Cu<sub>2</sub>BaP<sub>2</sub> (P4/nmm, #129) / OFR2 / formation energy -0.58 eV/atom
Al<sub>3</sub>Rh<sub>2</sub>Mn (P4/mmm, #123), using the MnCo<sub>2</sub>Al<sub>3</sub> cell parameters / AM05 / net magnetic moment 0.24 μB/atom
InAlTe3 (P21/m) / SOGGA / lowest optical phonon at the zone centre (negative if imaginary) 19.91 cm⁻¹
Ni<sub>3</sub>PtO<sub>6</sub> (R3, #146) / AM05 / largest spin moment on one atom 1.238 μB
TiGeO<sub>4</sub> (Cmmm, #65), ε_[001] = +1.5%, uniaxial / r2SCAN / calculated smallest direct gap 1.639 eV
Zn4STe3 (P3m1) / LDA / hole mass (harmonic mean over directions) 0.216 m_e
Zn<sub>2</sub>PdMg<sub>3</sub> (P4/mmm, #123) / PBEsol / phonon-limited resistivity at 300 K 7.9 μΩ cm
Mg<sub>3</sub>K<sub>2</sub>GeP<sub>4</sub> (C222, #21) / PBEsol (remark: doubtful) / static dielectric constant 14.9
AuNi<sub>2</sub>Pt<sub>3</sub> (P4/mmm, #123), at 2.5 gigapascals / HISS / calculated band gap 0.00 eV
ordered Hf<sub>0.5</sub>Zr<sub>0.5</sub>SnAs (P4mm, #99) / HSE06 / formation energy -0.57 eV/atom
K2HfWO6 (Fm-3m) / r2SCAN (remark: doubtful) / hole mass (harmonic mean over directions) 1.535 m_e
Mn<sub>3</sub>V<sub>6</sub>Ti<sub>2</sub>Hf (Immm, #71) / HSE06 / density of states within about 0.4 eV of the Fermi level 0.666 states/eV per atom / energy of mixing from TiV2Mn and HfV2Mn in the Immm structure 4.285 meV/atom